DFT results

According to PBEsol on r2SCAN geometries, Be diffusion via vacancies in hexagonal Al1 N1 Ti2 (P6_3/mmc) (on Al's site, paired with a vacancy of Al) (remark: the same calculation in r2SCAN missed its lab check; diffusion in real samples may be far faster) has a diffusion activation energy at the equilibrium vacancy concentration, bulk Al reference of 4.00 eV.
According to DFT (r2SCAN), Sn diffusion via vacancies in cubic C1 Zr1 (Fm-3m) (on C's site, paired with a vacancy of C, rich limits set by the pure elements or spontaneous vacancies, ignoring other compounds) (remark: this method missed its lab check; diffusion in real samples may be far faster) has an Ea for diffusion, equilibrium cv, Zr-rich of 3.00 eV and an Ea for diffusion, equilibrium cv, C-rich of 4.15 eV.
According to RPBE on r2SCAN geometries, Zr diffusion via vacancies in hexagonal C1 W1 (P-6m2) (on W's site, paired with a vacancy of W, rich limits set by the pure elements or spontaneous vacancies, ignoring other compounds) (remark: the same calculation in r2SCAN missed its lab check; may not be converged with the cell's size; diffusion in real samples may be far faster) has an Ea for diffusion, equilibrium cv, W-rich of 9.21 eV and an Ea for diffusion, equilibrium cv, C-rich of 8.81 eV.
At the optB86b-vdW on r2SCAN geometries level, vanadium diffusion via vacancies in hexagonal Os (P6_3/mmc) (on Os's site, paired with a vacancy of Os) (remark: the same calculation in r2SCAN missed its lab check on differences between solutes) shows an intrinsic diffusion activation energy (equilibrium vacancies) of 6.34 eV and an extrinsic diffusion activation energy (fixed vacancy concentration) of 3.03 eV.
According to optB86b-vdW on r2SCAN geometries, Hf diffusion via vacancies in tetragonal N3 Nb4 (I4/mmm) (on Nb's site, paired with a vacancy of Nb, rich limits set by the pure elements or spontaneous vacancies, ignoring other compounds) (remark: the same calculation in r2SCAN missed its lab check; diffusion in real samples may be far faster) has an Ea for diffusion, equilibrium cv, Nb-rich of 5.81 eV and an Ea for diffusion, equilibrium cv, N-rich of 3.79 eV.
According to PBEsol on r2SCAN geometries, Rh diffusion via vacancies in hexagonal Al1 C1 V2 (P6_3/mmc) (on Al's site, paired with a vacancy of Al) (remark: the same calculation in r2SCAN missed its lab check; diffusion in real samples may be far faster) has a diffusion activation energy at the equilibrium vacancy concentration, bulk Al reference of 4.03 eV.
At the optB86b-vdW on r2SCAN geometries level, Na diffusion via vacancies in trigonal Al3 Ni2 (P-3m1) (on Ni's site, paired with a vacancy of Ni, rich limits set by the pure elements or spontaneous vacancies, ignoring other compounds) (remark: the same calculation in r2SCAN missed its lab check; an upper bound; diffusion in real samples may be far faster) shows an Ea for diffusion, equilibrium cv, Ni-rich of 3.29 eV and an Ea for diffusion, equilibrium cv, Al-rich of 1.74 eV.
At the DFT (r2SCAN) level, Pt diffusion via vacancies in orthorhombic Ni2 Si1 (Pnma) (on Ni's site, paired with a vacancy of Ni, axes b < a < c, rich limits set by the pure elements or spontaneous vacancies, ignoring other compounds) (remark: this method missed its lab check; diffusion in real samples may be far faster) shows an Ea for diffusion, equilibrium cv, Ni-rich of 2.32 eV and an Ea for diffusion, equilibrium cv, Si-rich of 1.53 eV.
According to DFT (r2SCAN), Cd diffusion via vacancies in cubic Nb (Im-3m) (on Nb's site, paired with a vacancy of Nb) (remark: this method missed its lab check on differences between solutes) has an intrinsic diffusion activation energy (equilibrium vacancies) of 3.27 eV and an extrinsic diffusion activation energy (fixed vacancy concentration) of 0.49 eV.
According to PBEsol on r2SCAN geometries, Au migration by the vacancy mechanism in HfC (Fm-3m) (on Hf's site, paired with a vacancy of Hf, rich limits set by the pure elements or spontaneous vacancies, ignoring other compounds) (remark: the same calculation in r2SCAN missed its lab check; an upper bound; a lower path may be missing; diffusion in real samples may be far faster) has an Ea for diffusion, equilibrium cv, Hf-rich of 9.82 eV and an Ea for diffusion, equilibrium cv, C-rich of 8.60 eV.
At the RPBE on r2SCAN geometries level, Au diffusion via vacancies in hexagonal Mo1 P1 (P-6m2) (on Mo's site, paired with a vacancy of Mo, rich limits set by the pure elements or spontaneous vacancies, ignoring other compounds) (remark: the same calculation in r2SCAN missed its lab check; a structure wasn't relaxed in its final electronic state; a saddle isn't fully relaxed; diffusion in real samples may be far faster) shows an Ea for diffusion, equilibrium cv, Mo-rich of 5.47 eV and an Ea for diffusion, equilibrium cv, P-rich of 4.21 eV.
According to DFT (r2SCAN), Ca diffusion via vacancies in cubic Al1 Os1 (Pm-3m) (on Os's site, paired with a vacancy of Os, rich limits set by the pure elements or spontaneous vacancies, ignoring other compounds) (remark: this method missed its lab check; an upper bound; diffusion in real samples may be far faster) has an Ea for diffusion, equilibrium cv, Os-rich of 3.92 eV and an Ea for diffusion, equilibrium cv, Al-rich of 3.04 eV.